Calculated properties

At the PBE+D3(BJ) level, Au2Cu intermetallic (space group P-3m1) (+1.5% biaxial strain parallel to (0001)) shows an electronic density of states near the Fermi level (within about 0.2 eV) of 0.290 states/eV per atom, a mean carrier speed at the Fermi energy of 11.12 10⁵ m/s, a strain energy per atom of 4.552 meV atom⁻¹ and an average in-plane stress (σ_xx + σ_yy)/2 (tensile > 0) of 2.929 GPa. At the vdW-DF-cx level, La2CuAl (space group P4/mmm) shows an electronic density of states near the Fermi level (within about 0.2 eV) of 0.882 states/eV per atom and a mean carrier speed at the Fermi energy of 3.253 10⁵ m/s. At the PET-OMat-S (machine-learned potential) level, MoTaCN (space group P3m1) shows a mean atomic volume of 10.8 A^3/atom. According to Stillinger-Weber (force field), the cadmium zinc sulfide CdZnS2 (space group R3m) (-0.5% biaxial strain parallel to (10-10)) has a mean atomic volume of 22.0 A^3/atom. At the RPBE level, the barium zirconium tin carbide Ba3Zr3Sn2C2 (space group P-4m2) shows a formation energy from the elements of -0.04 eV/atom. According to DFT (LDA), the sodium niobium oxide NaNbO3 (space group Pna2_1) (+3% (001) biaxial strain, out-of-plane dimension fixed) (remark: doubtful) has an average nearest-neighbor distance ⟨d_NN⟩ of 1.979 angstrom, a shortest Nb nearest-neighbour distance of 1.860 angstrom and a d_max from Nb to its first coordination shell of 2.117 angstrom. At the PET-OMat-S (machine-learned potential) level, delta-WC shows an incompressibility of 377 GPa. Measurements on it find a bulk modulus of 439 GPa (hexagonal). At the MACE-MPA-0+D3(BJ) (machine-learned potential) level, BiSb3SeTe5 (space group R3m) (+2% biaxial strain parallel to (0001)) shows a mean atomic volume of 31.6 A^3/atom.